Crystal  Symmetry  System  Theory  Remark  Result
Bi2CuU(1 0 0) surface  P4/nmm, no. 129  9.0 Å film  HISS  not the ground state; doubtful: it includes the strain energy of another functional's geometry  surface formation energy 0.46 J/m^2
Al8CuPtRh2  C222, no. 21  neutral Al antisite on the Cu site (Al(Cu)), 48-atom cell  HSE  -  density of states within about 0.4 eV of the Fermi energy 0.341 states/eV per atom
In2Al6As3Sb5  R3m  neutral Sb vacancy (site 4 of 5), 48-atom cell  r²SCAN  doubtful  total magnetization of the cell 0.375 μB; maximum site-projected spin moment 0.019 μB
Hf4InC2As  P-6m2  -  GGA-PBEsol  -  volume 16.4 Å3/atom
TiV6Mo5  Cmmm  -  HSEsol  -  theoretical band gap 0.00 eV
L12 Cu3Au  -  Be substitutional on Cu (Be(Cu)), 1 in 24  GGA-PBEsol  doubtful  density of states within about 0.4 eV of the Fermi energy 0.304 states/eV per atom
Zr3NbTe8  R-3m  sheet, 1 layer  DFT-LDA  doubtful  electron work function 4.96 eV
AlCdCuS3(0 1 0) surface  Cm, no. 8  5.7 Å film  PET-OMAD-S (machine-learned potential)  -  surface formation energy 0.53 J/m^2
HfMnAs2  P-3m1, no. 164  Sb substitutional on As (Sb(As)) (next to 3 Hf and 3 Mn), 1 in 16  r²SCAN  -  a-axis lattice constant 3.779 Å; unit cell dimension c 12.45 Å; mean dopant–neighbour distance over the 6 closest atoms 2.804 Å; volumetric strain based on volume per atom 1.350 %
TaZr2Si2(1 0 0) surface  P4/mbm, no. 127  10.2 Å film  vdW-DF-C09  doubtful: it includes the strain energy of another functional's geometry  surface formation energy 3.04 J/m^2
TiSrF6(11-20) surface  R-3m, no. 166  14.3 Å film  DFT-LDA  -  theoretical smallest direct gap 4.534 eV
Sc8C3Se4O  R-3m, no. 166  neutral missing Sc atom (v(Sc)) (next to 2 C and 1 O), 32-atom cell  r²SCAN  -  density of states within about 0.4 eV of the Fermi energy 0.133 states/eV per atom